Simulation summary

| Formula | Symmetry | Functional | Result |
|---|---|---|---|
| B7 Co1 Hf3 | Cmcm, #63 | DFT-r2SCAN | volume 9.6 Å³ per atom |
| Bi1 Co1 S1 | P2₁3, #198 | DFT-r2SCAN | elastic constant (C11) 232 GPa; elastic constant (C12) 48.4 GPa; elastic constant (C44) 68.3 GPa |
| Cd7 Mg1 O8 | P3m1, #156 | DFT-r2SCAN | electrons per atom (filled shells, Cd 4d) 9.9; band centre from the valence band top (filled shells, Cd 4d) -6.44 eV; electrons per atom (filled shells, O 2p) 5.4; band centre from the valence band top (filled shells, O 2p) -1.87 eV |
| La5 Se6 Y1 | C2/m, #12 | r²SCAN+rVV10 | mean interband ε2 from 800 to 2500 nm 4.2 |
| LaAgSe2 | P21/c | r²SCAN+rVV10 shifted to the HSE06 gap | refractive index at long wavelengths 2.88; electronic permittivity 8.28; refractive index at 589 nm 3.26; birefringence at long wavelengths 0.112; birefringence at 589 nm 0.179; onset of direct absorption at 1 per μm 1.83 eV |
| B1 Pt2 Tm1 | P6₂22, #180 | DFT-r2SCAN | formation energy -1.13 eV per atom |
| NaRa4CuO4(CO3)2 | I-42m | r²SCAN shifted to the HSE06 gap | onset of direct absorption at 1 per μm 3.30 eV; calculated onset above band gap 0.59 eV; onset of direct absorption at 10 per μm 3.43 eV; direct absorption at 589 nm 0.00 per μm; efficiency of an ideal solar cell 0.5 μm thick by direct absorption 1.8 % |
| Ba7 In2 P1 | C2/c, #15 | DFT-r2SCAN | site moments (In) 0.04 μB |
| CaYGa | Pnma | DFT-r2SCAN | colour CIELAB (L*) 78; colour CIELAB (a*) -2; colour CIELAB (b*) 3; colour CIELAB (C*) 4 |
| CsSnBrCl2 | I4/mcm | r²SCAN+rVV10 | mean electron effective mass 0.17 electron masses |
| Ir1 Mg1 Pt2 | Cmmm, #65 | DFT-r2SCAN | volume 14.9 Å³ per atom |
| Ag2 Cl6 Mn1 Tl1 | P1, #1 | r²SCAN+U+rVV10 | states at the Fermi level per eV per atom of its element (Tl 6s) 0.008; states at the Fermi level per eV per atom of its element (Tl 6p) 0.004; states at the Fermi level per eV per atom of its element (Ag 4d) 0.36; states at the Fermi level per eV per atom of its element (Mn 3d) 0.040; states at the Fermi level per eV per atom of its element (Cl 3p) 0.18 |